DFT results

| Compound | Symmetry | System | Functional | Remark | net magnetic moment μ [μB per atom] |
|---|---|---|---|---|---|
| Au2AgCo2Zn2 | C2/m | - | PBEsol | doubtful: it relaxed to a cell whose proportions differ from the given one's by over 8% | 0.4 |
| CoCr3 | Pm-3n, no. 223 | - | OFR2 | - | 0.5 |
| VSnO4 | Pmc21 | - | PBEsol | - | 0.2 |
| Fe2MnNi5 | Cmmm, no. 65 | - | vdW-DF-C09 | - | 1.4 |
| NpPt2 | Fd-3m | - | HSE12s | - | 1.4 |
| Sc2Mn4SiGeC2 | Amm2 | - | r²SCAN+rVV10 | - | 0.7 |
| Fe5Ni7 | Cmmm, no. 65 | - | HSE06 | - | 1.8 |
| Cs2F5Mn | P4/mmm, no. 123 | (001) plane strained biaxially by +1% | B1WC | not the ground state | 0.5 |
| CoRu5Sn6 | C2/m | -1.2% biaxial strain in the (001) plane | LDA | doubtful | 0.1 |
| VSe (vanadium(II) selenide) | Cmcm, no. 63 | uniaxial [010] strain of -1.5% | PBEsol | - | 0.0 |
| CuF6KNaRb | F-43m, no. 216 | - | LDA | - | 0.2 |
| MnPt6Rh | I4/mmm, no. 139 | - | v2-sregTM | - | 0.0 |
| Fe4Co3Mn | Pmmm | on the lattice of Fe4Pt3Mn | PBEsol | - | 2.4 |
| Co4Ge3Ti | I4/mmm, no. 139 | (001) plane strained biaxially by +1.2% | r2SCAN | - | 0.5 |
| Cs3MnO4 | I-42m, no. 121 | - | HSE06 | - | 0.2 |
| URh2Ge2 | Fmmm | - | LDA | - | 0.0 |